| Formula | Symmetry | System | Theory | Remark | Result |
|---|---|---|---|---|---|
| ErPtBi | F-43m | - | LDA+U+SOC | - | magnetic moment 0.94 μB/atom |
| InLiSSe | I2_12_12_1, no. 24 | uniaxial strain ε = -1.5% along [100] | r2SCAN | - | volume 24.4 Å³/atom |
| Ag2NaO6Pd3 | P2/m, no. 10 | - | r2SCAN | without LO-TO splitting | highest zone-center phonon 594 cm-1 |
| BrH4INa2O2 | Pmm2, no. 25 | - | rMGGAC | - | electron effective mass 0.40 m_e |
| CrNb5 | Cmmm, no. 65 | P = 15 GPa | PBEsol | - | density of states within about 0.2 eV of the Fermi level 1.177 states/eV per atom |
| Au4Ag2ZnCd | I4/mmm | +2% uniaxial strain along [110] | PET-MAD-S 1.6 (machine-learned potential) | - | lowest optical phonon at the zone centre (negative if imaginary) 48.14 cm⁻¹ |
| Cl2LiO4Sb3 | Amm2, no. 38 | - | HSE06 | - | formation energy -1.35 eV/atom |
| O8SnSr4Ti | C2/m, no. 12 | - | LDA+U | doubtful: the cell and its end members may not have kept one structure | energy of mixing from Sr2SnO4 and Sr2TiO4 in the Cmce structure 5.808 meV/atom |
| ordered AlAs0.75Sb0.25 | Amm2, no. 38 | - | PET-MAD-S 1.6 (machine-learned potential) | - | lowest optical phonon at the zone centre (negative if imaginary) 57.61 cm⁻¹; mean lattice thermal conductivity at 300 K 42.59 W/(m K); mean lattice thermal conductivity at 300 K with a single isotope of each element 43.19 W/(m K) |
| Sn4STe3 | R-3m | - | LDA | - | bulk modulus 53 GPa |
| ScSi6Y2 | P6/mmm, no. 191 | - | optB88-vdW | - | volume 18.5 Å³/atom |
| AlB8Mo2Ta | P6/mmm, no. 191 | - | MS2 | - | density of states within about 0.4 eV of the Fermi level 0.301 states/eV per atom |
| BaGa2Te4 | Cccm | - | PBEsol | - | lowest optical phonon at the zone centre (negative if imaginary) 25.75 cm⁻¹ |
| C3TaV5 | R3, no. 146 | - | PBEsol | - | formation energy -0.53 eV/atom |
| CsMg4As3 | P4/mmm | - | PBEsol | - | elastic constant C13 11.19 GPa; elastic constant C33 39.94 GPa; elastic constant C44 11.33 GPa; Poisson's ratio (Hill average) 0.226; longitudinal speed of sound in a polycrystal 3.891 km/s; transverse speed of sound in a polycrystal 2.316 km/s |
| Co2Mo3Ni | P-6m2, no. 187 | - | PBEsol | - | magnetic moment 0.13 μB/atom |